Relaxed structures from a DFT study of these cases:
- a Si dangling bond (backed by three Si) with added SH near the interface of SiO2 on Si0.75Ge0.25(001) strained to Si
- a Si dangling bond (backed by three Si) near the interface of SiO2 on Si0.75Ge0.25(001) strained to Si

They can include metastable forms and reference structures, such as a clean host or a free molecule. Learned potentials proposed many of the starting structures, and made any amorphous part.

A periodic cell (Ge20H6O69SSi113), relaxed in r2SCAN:
209
Lattice="10.8886 0 0 0 10.8886 0 0.5327 0.1803 30.2467" pbc="T T T"
O 8.35 2.699 0.225
O 2.842 8.184 0.151
Si 4.42 4.133 0.623
Si 1.675 7.089 0.589
Si 3.953 9.319 0.634
Si 7.251 1.568 0.725
Si 1.333 1.333 0.76
Si 9.471 3.752 0.832
Si 7.54 7.48 0.906
Si 9.261 9.177 0.881
Si 2.829 5.416 1.852
Si 2.859 0.048 1.991
Si 5.714 2.792 2.04
Si 8.364 5.511 1.962
Si 0.179 8.202 2.024
Si 5.594 8.232 2.007
Si 8.283 10.897 2.133
Si 10.923 2.592 2.221
Si 4.247 1.428 3.331
Si 1.507 4.075 3.327
Si 4.214 6.778 3.285
Si 7.03 4.158 3.404
Si 9.726 6.81 3.388
Si 1.525 9.567 3.387
Si 6.859 9.589 3.452
Si 9.6 1.298 3.573
Si 2.89 2.771 4.716
Si 2.903 8.179 4.695
Si 8.314 8.199 4.72
Ge 5.52 0.059 4.826
Si 8.315 2.779 4.825
Ge 0.157 5.419 4.781
Ge 5.555 5.447 4.752
Ge 0.136 10.825 4.857
Ge 1.534 1.405 6.16
Ge 6.942 1.431 6.218
Si 4.206 4.085 6.168
Si 9.679 4.076 6.208
Ge 1.551 6.843 6.153
Ge 6.96 6.849 6.154
Si 4.178 9.517 6.17
Si 9.625 9.481 6.209
Si 8.314 5.444 7.542
Si 5.565 8.203 7.546
Si 2.852 10.883 7.55
Si 0.143 2.732 7.574
Si 5.553 2.772 7.579
Si 2.885 5.453 7.556
Si 11.016 8.159 7.553
Si 8.308 10.893 7.565
Si 4.19 1.389 8.892
Si 9.652 1.377 8.934
Si 1.528 4.076 8.91
Si 6.958 4.098 8.921
Si 4.219 6.839 8.925
Si 9.661 6.8 8.903
Si 1.486 9.523 8.906
Si 6.932 9.542 8.915
Si 8.306 8.17 10.242
Si 2.889 2.745 10.292
Si 8.309 2.753 10.306
Ge 5.581 5.449 10.312
Ge 11.012 5.407 10.286
Si 2.86 8.207 10.289
Ge 5.532 10.915 10.284
Ge 11.003 10.866 10.316
Ge 1.54 1.378 11.7
Ge 6.897 1.422 11.715
Si 4.226 4.075 11.712
Si 9.664 4.068 11.721
Ge 1.521 6.797 11.686
Ge 6.984 6.84 11.717
Si 9.603 9.48 11.665
Si 4.173 9.573 11.698
Si 10.941 8.104 13.021
Si 5.56 8.241 13.015
Si 8.224 10.828 13
Si 11.042 2.722 13.067
Si 2.914 5.436 13.085
Si 8.341 5.435 13.113
Si 5.543 2.786 13.176
Si 2.864 10.908 13.151
Si 9.605 1.292 14.263
Si 1.423 9.431 14.326
Si 1.558 4.061 14.426
Si 4.27 6.89 14.387
Si 6.882 9.533 14.444
Si 6.981 4.138 14.519
Si 9.652 6.803 14.515
Si 4.19 1.423 14.575
Si 10.899 10.754 15.592
Si 8.377 2.654 15.718
Si 2.804 8.16 15.714
Ge 11.091 5.413 15.836
Si 8.276 8.225 15.817
Ge 5.771 5.742 15.854
Ge 5.58 10.92 15.921
Si 3.029 2.976 15.959
O 1.081 0.906 16.275
Si 10.079 3.617 17.001
Si 4.208 4.606 17.096
Si 1.814 6.578 17.138
Si 3.953 9.615 17.106
Si 9.424 9.762 17.11
Si 7.3 1.163 17.166
Si 0.815 2.001 17.441
O 2.322 2.62 17.459
Ge 6.937 7.184 17.508
O 3.029 5.61 17.665
O 8.371 10.907 17.664
H 3.023 10.539 17.813
O 5.016 3.983 18.365
H 9.649 3.977 18.364
O 9.994 8.971 18.431
O 6.802 2.013 18.467
O 1.105 7.22 18.455
Si 5.332 8.562 18.62
O 11.204 1.169 18.737
Si 6.315 3.409 19.125
O 7.542 4.478 19.17
O 9.588 6.418 19.193
Si 10.628 7.674 19.181
Si 8.005 6.034 19.385
O 5.923 9.855 19.467
O 4.748 7.526 19.763
Si 10.911 1.222 20.323
O 5.832 3.107 20.621
O 9.319 1.16 20.672
O 11.025 8.137 20.678
O 0.651 2.605 20.84
O 4.637 0.786 21.04
O 7.734 6.358 20.967
Si 5.628 10.404 20.969
O 0.698 10.778 20.967
O 3.237 2.964 21.229
Si 4.548 7.659 21.371
Si 4.696 2.346 21.474
O 1.558 4.966 21.575
Si 10.931 9.446 21.623
O 7.032 10.886 21.578
O 3.022 7.257 21.719
Si 8.588 0.269 21.825
Si 1.751 3.347 21.753
O 4.923 9.186 21.787
O 9.355 9.733 21.893
O 5.497 6.651 22.197
Si 7.005 6.114 22.401
Si 2.295 6.054 22.52
O 6.997 4.548 22.838
O 5.184 2.549 23.009
O 0.799 9.166 23.013
O 8.733 1.043 23.229
O 1.458 2.825 23.252
O 3.413 5.187 23.31
O 1.299 6.669 23.627
O 7.678 6.963 23.602
Si 6.198 3.525 23.819
H 1.94 3.19 24
Si 0.648 8.045 24.165
O 9.995 7.756 24.454
Si 8.067 1.227 24.682
O 7.195 2.591 24.68
Si 3.884 5.105 24.844
O 5.345 4.427 24.863
Si 8.562 7.243 24.928
O 7.139 10.812 25.015
O 2.776 4.143 25.545
O 3.938 6.595 25.457
O 1.342 8.568 25.508
O 9.283 1.399 25.734
O 8.718 5.86 25.771
O 7.932 8.423 25.85
O 5.408 8.81 25.858
Si 6.827 9.595 26.049
H 2.774 10.593 26.03
O 0.739 2.661 26.325
Si 4.494 7.651 26.552
Si 2.119 9.428 26.633
Si 10.143 2.209 26.832
Si 1.984 3.56 26.828
O 9.375 3.599 27.166
Si 8.928 5.159 27.217
O 3.248 8.415 27.251
O 6.83 10.295 27.514
O 5.13 4.13 27.611
O 5.337 6.761 27.619
O 2.982 2.611 27.674
O 1.544 4.825 27.726
O 1.069 9.936 27.755
O 5.266 1.444 27.976
O 7.504 5.166 27.966
O 10.09 5.999 28.009
O 10.343 1.179 28.075
Si 5.943 5.389 28.246
Si 4.467 2.807 28.275
Si 6.119 0.259 28.686
Si 0.549 5.527 28.788
Si 11.086 10.812 28.799
S 7.739 7.984 29.081
H 6.41 7.876 29.159
O 1.369 6.726 29.515
O 5.119 10.186 29.531
O 10.042 9.824 29.553
O 7.204 0.969 29.653
O 4.445 3.108 29.865
O 10.979 4.417 29.863
O 5.703 5.392 29.862
O 1.148 0.473 29.972
H 2.406 2.603 30.197

A periodic cell (Ge20H6O69SSi113), relaxed in r2SCAN:
209
Lattice="10.8886 0 0 0 10.8886 0 0.5327 0.1803 30.2467" pbc="T T T"
O 2.83 8.188 0.145
O 8.343 2.7 0.231
Si 4.42 4.135 0.626
Si 1.668 7.093 0.585
Si 3.952 9.315 0.618
Si 7.244 1.571 0.735
Si 1.326 1.324 0.756
Si 9.466 3.752 0.836
Si 7.538 7.47 0.916
Si 9.242 9.18 0.875
Si 2.825 5.42 1.849
Si 2.859 0.042 1.982
Si 5.705 2.792 2.047
Si 8.361 5.505 1.972
Si 0.165 8.204 2.017
Si 5.585 8.227 2
Si 8.278 10.9 2.137
Si 10.926 2.594 2.218
Si 4.238 1.424 3.331
Si 1.505 4.079 3.326
Si 4.206 6.781 3.284
Si 7.021 4.157 3.41
Si 9.721 6.812 3.39
Si 1.517 9.569 3.379
Si 6.851 9.586 3.448
Si 9.6 1.3 3.572
Si 2.885 2.772 4.716
Si 2.894 8.182 4.692
Si 8.307 8.2 4.72
Ge 5.515 0.057 4.824
Si 8.312 2.779 4.825
Ge 0.154 5.42 4.782
Ge 5.547 5.451 4.754
Ge 0.133 10.826 4.856
Ge 1.529 1.407 6.161
Ge 6.936 1.431 6.216
Si 4.2 4.086 6.168
Si 9.674 4.078 6.208
Ge 1.546 6.845 6.153
Ge 6.954 6.851 6.155
Si 4.171 9.518 6.169
Si 9.62 9.483 6.208
Si 8.309 5.447 7.542
Si 5.558 8.205 7.546
Si 0.138 2.734 7.575
Si 5.548 2.773 7.578
Si 2.88 5.455 7.557
Si 11.01 8.161 7.553
Si 2.847 10.885 7.55
Si 8.303 10.895 7.565
Si 4.186 1.391 8.892
Si 9.647 1.38 8.934
Si 1.523 4.078 8.911
Si 6.954 4.1 8.921
Si 4.213 6.841 8.925
Si 9.656 6.803 8.904
Si 1.481 9.526 8.906
Si 6.926 9.545 8.914
Si 8.3 8.173 10.242
Si 2.885 2.748 10.292
Si 8.304 2.756 10.307
Ge 11.008 5.41 10.287
Ge 5.577 5.451 10.312
Si 2.854 8.209 10.29
Ge 5.527 10.918 10.285
Ge 10.999 10.869 10.316
Ge 1.535 1.381 11.7
Ge 6.892 1.425 11.716
Si 4.221 4.078 11.713
Si 9.659 4.072 11.722
Ge 1.516 6.8 11.688
Ge 6.979 6.842 11.718
Si 9.598 9.483 11.666
Si 4.168 9.576 11.699
Si 10.937 8.108 13.022
Si 5.556 8.244 13.016
Si 8.22 10.832 13.001
Si 11.038 2.725 13.067
Si 2.91 5.44 13.086
Si 8.336 5.439 13.114
Si 5.539 2.79 13.178
Si 2.86 10.911 13.151
Si 9.6 1.296 14.264
Si 1.418 9.435 14.327
Si 1.554 4.065 14.426
Si 4.266 6.894 14.389
Si 6.877 9.536 14.446
Si 6.977 4.142 14.521
Si 9.647 6.807 14.517
Si 4.185 1.428 14.576
Si 10.895 10.759 15.593
Si 8.372 2.658 15.719
Si 2.8 8.165 15.715
Ge 11.087 5.417 15.837
Si 8.271 8.229 15.82
Ge 5.768 5.747 15.858
Ge 5.576 10.925 15.923
Si 3.026 2.981 15.959
O 1.077 0.911 16.276
Si 10.075 3.622 17.001
Si 4.205 4.611 17.099
Si 1.81 6.582 17.14
Si 3.949 9.62 17.106
Si 9.419 9.767 17.111
Si 7.296 1.169 17.168
Si 0.811 2.007 17.441
O 2.318 2.626 17.459
Ge 6.934 7.189 17.514
O 3.024 5.614 17.666
O 8.366 10.912 17.666
H 3.018 10.544 17.812
O 5.013 3.989 18.368
H 9.644 3.983 18.364
O 9.99 8.976 18.433
O 6.799 2.02 18.469
O 1.101 7.224 18.457
Si 5.326 8.568 18.622
O 11.201 1.176 18.738
Si 6.312 3.414 19.129
O 7.538 4.485 19.177
O 9.584 6.424 19.201
Si 10.625 7.68 19.184
Si 8.001 6.04 19.394
O 5.916 9.861 19.469
O 4.74 7.534 19.764
Si 10.909 1.232 20.324
O 5.829 3.11 20.625
O 9.316 1.169 20.672
O 11.025 8.146 20.679
O 0.649 2.614 20.841
O 4.633 0.79 21.047
O 7.734 6.361 20.979
Si 5.625 10.409 20.972
O 0.697 10.789 20.969
O 3.234 2.969 21.233
Si 4.543 7.664 21.373
Si 4.693 2.351 21.48
O 1.556 4.975 21.575
Si 10.93 9.457 21.624
O 7.031 10.892 21.577
O 3.017 7.268 21.724
Si 8.586 0.277 21.825
Si 1.748 3.357 21.754
O 4.926 9.189 21.791
O 9.355 9.743 21.894
O 5.489 6.648 22.193
Si 6.997 6.117 22.408
Si 2.289 6.064 22.523
O 6.997 4.552 22.85
O 5.181 2.555 23.014
O 0.799 9.176 23.014
O 8.729 1.053 23.227
O 1.453 2.839 23.254
O 3.407 5.197 23.313
O 1.288 6.676 23.627
O 7.653 6.975 23.615
Si 6.194 3.527 23.829
H 1.938 3.205 24.001
Si 0.637 8.054 24.162
O 9.978 7.774 24.434
Si 8.068 1.226 24.685
O 7.186 2.585 24.689
Si 3.884 5.122 24.847
O 5.34 4.433 24.868
Si 8.557 7.245 24.929
O 7.158 10.797 25.015
O 3.942 6.617 25.446
O 2.773 4.163 25.549
O 1.316 8.57 25.515
O 9.289 1.402 25.732
O 8.738 5.856 25.755
O 7.939 8.409 25.889
O 5.414 8.822 25.88
H 2.746 10.602 26.023
Si 6.837 9.595 26.067
O 0.749 2.656 26.326
Si 4.491 7.66 26.562
Si 2.103 9.432 26.632
Si 10.151 2.208 26.829
Si 1.99 3.564 26.829
O 9.387 3.599 27.163
Si 8.931 5.154 27.204
O 3.236 8.426 27.245
O 6.863 10.317 27.52
O 5.146 4.144 27.627
O 5.303 6.758 27.629
O 2.998 2.621 27.667
O 1.534 4.821 27.73
O 1.057 9.934 27.763
O 7.507 5.176 27.945
O 5.281 1.457 27.977
O 10.084 6.009 28.003
O 10.343 1.183 28.078
Si 4.48 2.82 28.277
Si 5.952 5.416 28.261
H 8.769 8.087 28.64
Si 6.121 0.264 28.688
Si 0.542 5.529 28.787
Si 11.071 10.809 28.804
S 7.531 7.932 29.136
O 1.357 6.731 29.511
O 10.01 9.815 29.535
O 5.103 10.2 29.519
O 7.201 0.964 29.668
O 4.436 3.113 29.87
O 10.963 4.423 29.861
O 5.723 5.388 29.879
O 1.111 0.448 30.003
H 2.388 2.573 30.158

A periodic cell (Ge20H6O69SSi113), relaxed in HSE06:
209
Lattice="10.8886 0 0 0 10.8886 0 0.5327 0.1803 30.2467" pbc="T T T"
O 2.841 8.181 0.167
O 8.342 2.702 0.257
Si 4.431 4.138 0.632
Si 1.68 7.085 0.6
Si 3.959 9.308 0.636
Si 1.33 1.308 0.76
Si 7.249 1.567 0.75
Si 9.466 3.751 0.854
Si 7.548 7.469 0.943
Si 9.252 9.178 0.889
Si 2.841 5.422 1.862
Si 2.856 0.028 1.995
Si 8.363 5.502 1.991
Si 0.172 8.195 2.026
Si 5.593 8.225 2.015
Si 5.704 2.785 2.052
Si 8.286 10.898 2.147
Si 0.048 2.589 2.219
Si 4.236 1.419 3.333
Si 1.516 4.075 3.326
Si 4.213 6.781 3.295
Si 7.02 4.15 3.415
Si 9.725 6.81 3.397
Si 1.52 9.557 3.389
Si 6.859 9.585 3.454
Si 9.609 1.3 3.575
Si 2.89 2.768 4.717
Si 2.9 8.177 4.699
Si 8.313 8.199 4.72
Ge 5.517 0.055 4.825
Si 8.317 2.777 4.824
Ge 0.161 5.414 4.781
Ge 5.551 5.447 4.759
Ge 0.136 10.821 4.859
Ge 1.533 1.404 6.161
Ge 6.941 1.428 6.214
Si 4.202 4.081 6.17
Si 9.679 4.074 6.206
Ge 1.55 6.839 6.155
Ge 6.959 6.848 6.156
Si 4.175 9.514 6.17
Si 9.622 9.479 6.208
Si 8.315 5.442 7.537
Si 5.561 8.203 7.544
Si 11.012 8.157 7.548
Si 2.852 10.881 7.547
Si 0.14 2.731 7.571
Si 5.552 2.771 7.574
Si 2.884 5.449 7.556
Si 8.306 10.89 7.562
Si 4.189 1.389 8.884
Si 9.648 1.377 8.926
Si 1.526 4.074 8.904
Si 6.958 4.096 8.912
Si 4.215 6.839 8.918
Si 9.659 6.8 8.896
Si 1.484 9.521 8.897
Si 6.93 9.541 8.908
Si 8.303 8.169 10.23
Si 2.888 2.744 10.28
Si 8.306 2.752 10.297
Ge 5.58 5.448 10.3
Ge 11.011 5.408 10.277
Si 2.856 8.206 10.279
Ge 5.531 10.916 10.276
Ge 11.001 10.865 10.303
Ge 1.538 1.376 11.685
Ge 6.895 1.423 11.708
Si 4.223 4.074 11.697
Si 9.659 4.069 11.706
Ge 1.519 6.798 11.68
Ge 6.981 6.84 11.705
Si 9.6 9.479 11.651
Si 4.166 9.574 11.685
Si 11.038 2.722 13.045
Si 10.937 8.11 13.01
Si 5.553 8.242 12.997
Si 8.224 10.824 12.987
Si 2.916 5.435 13.069
Si 8.337 5.434 13.096
Si 2.861 10.907 13.137
Si 5.536 2.788 13.163
Si 9.607 1.292 14.242
Si 1.421 9.436 14.315
Si 1.553 4.059 14.399
Si 4.266 6.891 14.369
Si 6.874 9.531 14.424
Si 6.975 4.14 14.498
Si 9.642 6.807 14.494
Si 4.182 1.424 14.558
Si 10.893 10.757 15.575
Si 8.372 2.652 15.684
Si 2.804 8.16 15.696
Ge 11.088 5.415 15.799
Ge 5.769 5.748 15.837
Si 8.258 8.219 15.797
Si 3.016 2.976 15.935
Ge 5.575 10.919 15.9
O 1.064 0.893 16.289
Si 10.07 3.624 16.959
Si 7.297 1.168 17.136
Si 4.2 4.605 17.069
Si 1.809 6.574 17.111
Si 3.954 9.612 17.09
Si 9.408 9.759 17.075
Si 0.802 2.014 17.427
O 2.308 2.628 17.43
Ge 6.93 7.182 17.503
O 3.021 5.608 17.634
O 8.364 10.91 17.628
H 3.022 10.537 17.788
O 5.017 3.985 18.331
H 9.627 4 18.313
O 6.803 2.026 18.43
O 1.089 7.213 18.421
O 9.984 8.96 18.385
Si 5.325 8.567 18.616
O 11.19 1.225 18.745
Si 6.308 3.412 19.1
O 7.534 4.481 19.159
O 9.58 6.426 19.189
Si 10.621 7.678 19.151
Si 8.003 6.031 19.384
O 5.909 9.861 19.458
O 4.746 7.538 19.764
Si 10.905 1.254 20.329
O 5.815 3.105 20.589
O 11.031 8.165 20.634
O 9.316 1.189 20.685
O 0.646 2.626 20.866
O 0.691 10.801 20.949
O 4.631 0.789 21.03
O 7.741 6.34 20.969
Si 5.624 10.412 20.958
O 3.231 2.968 21.235
Si 4.557 7.67 21.372
Si 4.691 2.349 21.459
O 1.565 4.978 21.599
Si 10.926 9.464 21.588
O 7.031 10.896 21.557
O 3.037 7.263 21.724
Si 8.584 0.273 21.814
Si 1.754 3.36 21.77
O 4.927 9.198 21.783
O 9.35 9.739 21.849
O 5.518 6.675 22.195
Si 7.015 6.117 22.405
Si 2.302 6.073 22.533
O 6.987 4.557 22.852
O 5.193 2.548 22.986
O 0.783 9.181 22.98
O 8.729 1.01 23.234
O 1.471 2.838 23.268
O 3.416 5.211 23.328
O 1.304 6.704 23.627
O 7.701 6.961 23.603
Si 6.192 3.516 23.816
H 1.94 3.216 24.015
Si 0.649 8.082 24.15
O 10 7.793 24.462
Si 8.072 1.216 24.686
O 7.191 2.572 24.662
O 5.328 4.392 24.867
Si 3.89 5.112 24.858
Si 8.579 7.248 24.93
O 7.16 10.799 25.046
O 3.976 6.599 25.465
O 1.348 8.633 25.476
O 2.761 4.174 25.556
O 9.296 1.413 25.722
O 8.765 5.863 25.759
O 7.935 8.404 25.879
O 5.418 8.817 25.904
Si 6.84 9.589 26.084
H 2.785 10.626 26.081
O 0.762 2.647 26.346
Si 4.499 7.65 26.579
Si 2.119 9.444 26.638
Si 10.158 2.203 26.829
Si 2.001 3.558 26.839
O 9.4 3.598 27.16
Si 8.953 5.154 27.202
O 3.23 8.408 27.239
O 6.861 10.302 27.541
O 5.185 4.141 27.641
O 3.03 2.624 27.656
O 5.309 6.757 27.655
O 1.545 4.798 27.759
O 1.056 9.922 27.764
O 7.53 5.188 27.94
O 5.296 1.457 28.008
O 10.108 6 28.003
O 10.339 1.163 28.066
Si 4.501 2.826 28.285
Si 5.977 5.42 28.275
Si 6.131 0.258 28.71
H 8.783 8.042 28.668
Si 0.553 5.519 28.803
Si 11.071 10.798 28.802
S 7.544 7.91 29.164
O 1.374 6.713 29.531
O 10.02 9.807 29.549
O 5.116 10.2 29.547
O 7.212 0.954 29.688
O 4.425 3.135 29.872
O 10.954 4.431 29.881
O 5.753 5.378 29.891
O 1.107 0.454 29.995
H 2.422 2.545 30.17
